Calculations on N_{Si}-C_{i} in diamond cubic silicon (spin-polarized, total moment 1 μB at charge state 0 and 0 μB at charge state -1) with HSE06 (remark: such values missed their lab check) yield an emission width at 0 K (hole capture at charge -1) of 0.17 eV. Calculations on Al on Zr's site next to C on O's site in HfZrO4 [Pc] (polar orthorhombic phase, Hf and Zr in alternate (001) planes, charge 0, spin 1/2, on the O site with 1 Hf and 2 Zr at a mean 2.11 Å, about C1 symmetry, nucleus: Hf with 7 O at 2.03 to 2.84 Å and 1 C at 2.31 Å, 2.31 Å from the atom with the most spin) with DD-PBE0 on HSE06 geometries yield a net spin on the atom (in its Voronoi cell) of 0.000 electrons. Calculations on the gas-phase reaction Hf(N(CH3)2)3Cp + cyclo[NHSiH2NHSiH2] → Hf(NHSiH2NHSiH2(cyclo[CHCHCHCHCH]))(N(CH3)2)3 (second reactant: a molecular model of a silazane ring of two Si; surface modeled: silicon nitride) with ωB97X-D3(BJ) (remark: the new group bends back onto the metal, which a surface may not allow) yield a Hirshfeld charge on the Hf in the product of 0.69 e and a Hirshfeld charge on the Si at the reaction site in the product of 0.38 e. With r²SCAN, we obtain for Cd_{Ga}-S_{N} in wurtzite gallium nitride (charge 0, Cs symmetry, local vibrational mode: the highest of 3, in a phonon gap) (remark: its lab check passed, but had no case like this) a harmonic wavenumber of 428 cm-1 and a harmonic wavenumber (³⁴S in place of ³²S at the defect's S) of 418 cm-1. With r²SCAN, we obtain for Sr on La's site next to interstitial H in rhombohedral LaAlO3 [R-3c] (charge 0, C1 symmetry, atom: the defect's H, with 1 O, 1 Sr and 1 La as neighbours) an on-site force constant (stiffest axis, with all other atoms held) of 37.2 eV/Å², an on-site force constant (middle axis, with all other atoms held) of 4.73 eV/Å², an on-site force constant (softest axis, with all other atoms held) of 3.66 eV/Å² and a harmonic zero-point energy with H less that with D of 93 meV. Calculations on the reaction Zr-O + H2 → Zr-H + H-O of one molecule with one Zr-O bond in amorphous phase of Zr2Al2O7 (one scissile bond of 2 Å chosen for a low-energy product, 6 O around the attacked Zr, 3 Zr around the leaving O at 103° and 126° to the scissile bond) with transition-state theory on r2SCAN+rVV10 (remark: not checked against measurements; a learned potential made the glass; other bonds change too; may be several orders of magnitude too high; the search is unsure in glasses with a metal; the attacked bond doesn't fully break; no tunnelling or back reaction) yield a log10 of the rate per bond in s⁻¹ (in equilibrium with the gas at 1 bar, 25 °C) of -14.8. Calculations on diffusion of the interstitial H along the Σ5 (310)[001] symmetric tilt grain boundary in rock-salt TiN with RPBE (remark: not checked against measurements) yield a migration barrier in the easiest direction minus the bulk's of 0.81 eV and a migration barrier in the easiest direction minus the bulk's, plus the segregation energy of -1.51 eV. Calculations on NH3* → NH2* + H* on Ru(10-15) at a DMBD precoverage of 1.2 nm⁻² (1.69 nm² cell, dmbd: 2,3-dimethylbutadiene) with rev-vdW-DF2 (remark: not checked against measurements) yield a reaction energy (each species adsorbed separately) of -0.73 eV.